| compound | symmetry | method | remark | result |
|---|---|---|---|---|
| CsLaNiBr6 | P312 | r2SCAN+U+rVV10 | - | electron density-of-states effective mass 13 m_0; effective density of states for electrons at T = 300 K 1.2e+21 cm⁻³; spacing of the two lowest conduction bands in the spin channel of the CBM 0.00 eV; energy of the opposite-spin conduction band minimum above the CBM 1.30 eV; mh* 7.4 m_0; hole density-of-states effective mass 7.8 m_0 |
| BaLaNi2Sb2 | P-3m1 | r2SCAN+rVV10 | - | calculated band gap in the presence of spin-orbit coupling 0.00 eV |
| Sc2MnAl3 | P63/mmc | r²SCAN | - | worst-axis ρ0λ 28.4 ×10⁻¹⁶ Ω m²; spin polarization of the current 26 % |
| Pd4PtAu | P4/mmm | r²SCAN | metallic, and in good metals electrons carry most of the heat | K/μ 3.53; longitudinal speed of sound 4.23 km s⁻¹; transverse speed of sound 1.92 km s⁻¹; Debye velocity 2.16 km s⁻¹; Debye temperature TD 259 K; minimum lattice thermal conductivity 0.72 W/m·K |
| KCdNpCl6 | P-31c | r2SCAN+U | - | μ_0M_s 0.16 T |
| BaCuAgSb2 | P4/nmm | r2SCAN+rVV10 | metallic, and in good metals electrons carry most of the heat | K/μ 2.24; longitudinal speed of sound 3.71 km s⁻¹; transverse speed of sound 1.96 km s⁻¹; Debye velocity 2.19 km s⁻¹; Debye temperature TD 224 K; minimum lattice thermal conductivity 0.50 W/m·K |
| Mg2PdAgAu4 | P4/mmm | r²SCAN | - | Mg–Au nearest-neighbor distance 2.86 Å; Pd–Au nearest-neighbor distance 2.86 Å; Mg–Ag nearest-neighbor distance 2.88 Å |
| CaMg30NiO32 | P4/mmm | r2SCAN+U | - | magnitude of e²qQ/h at the Ni site 23.3 MHz; position of the highest-frequency peak in the nickel NQR spectrum 11.7 MHz |